DFT results

compound  space group  system  functional  result
Pd6LaB2  P6/mmm  -  DFT-r2SCAN  calculated density 8.87 g/cm³; E_hull (compound itself excluded from the hull) 2 meV/atom; energy of cohesion 5.09 eV per atom; density of states at the Fermi level 0.25 per eV per atom
W2LuTbC3  Cm  -  DFT-r2SCAN  calculated density 12.12 g/cm³; E_hull (compound itself excluded from the hull) 5 meV/atom; density of states at the Fermi level 0.21 per eV per atom
PtK2H6  Fm-3m  -  DFT-r2SCAN  calculated density 3.47 g/cm³; E_hull (compound itself excluded from the hull) -102 meV/atom; energy of cohesion 2.86 eV per atom
ZrIn2Br6  Fm-3m  -  DFT-r2SCAN  calculated density 4.49 g/cm³; E_hull (compound itself excluded from the hull) 15 meV/atom; energy of cohesion 3.30 eV per atom
AlRbS2  I4/mcm  -  r²SCAN+rVV10  calculated density 3.01 g/cm³; E_hull (compound itself excluded from the hull) 67 meV/atom; energy of cohesion 4.16 eV per atom
SnV3  Cmcm  nonmagnetic calculation  DFT-r2SCAN  calculated density 7.42 g/cm³; energy of cohesion 4.43 eV per atom; density of states at the Fermi level 0.631 per eV per atom
Tl3In3TeS2  P31m  -  DFT-r2SCAN  calculated density 7.14 g/cm³; E_hull (compound itself excluded from the hull) 42 meV/atom; energy of cohesion 2.80 eV per atom
Al2ZnHf  P3121  -  DFT-r2SCAN  calculated density 7.56 g/cm³; E_hull (compound itself excluded from the hull) -10 meV/atom; energy of cohesion 4.18 eV per atom; density of states at the Fermi level 0.22 per eV per atom
K2ZnSn  Cmcm  -  r²SCAN+rVV10  calculated density 3.15 g/cm³; E_hull (compound itself excluded from the hull) -12 meV/atom; energy of cohesion 1.99 eV per atom
Li10Hf2MoN8  P21/m  -  DFT-HSE06  calculated density 5.09 g/cm³
ordered Sr0.5Ca0.5Al2Se4  P422  -  DFT-r2SCAN  calculated density 3.93 g/cm³; E_hull (compound itself excluded from the hull) 24 meV/atom; energy of cohesion 4.17 eV per atom
Mg6Cu16Si7-type Ni16Nb6Ge7  -  -  DFT-r2SCAN  calculated density 9.09 g/cm³; E_hull (compound itself excluded from the hull) 3 meV/atom; energy of cohesion 5.22 eV per atom; density of states at the Fermi level 0.64 per eV per atom
PtYP  P63/mmc  -  r²SCAN+rVV10  calculated density 9.26 g/cm³; E_hull (compound itself excluded from the hull) 9 meV/atom; energy of cohesion 6.18 eV per atom; density of states at the Fermi level 0.41 per eV per atom
ScTiN2  R-3m  -  DFT-r2SCAN  calculated density 4.87 g/cm³; E_hull (compound itself excluded from the hull) -1 meV/atom; energy of cohesion 6.64 eV per atom
ZnLiI5  C2  -  DFT-r2SCAN  calculated density 3.72 g/cm³; energy of cohesion 1.98 eV per atom
Hg2Cs  Imma  -  DFT-PBEsol  calculated density 8.36 g/cm³; density of states at the Fermi level 0.65 per eV per atom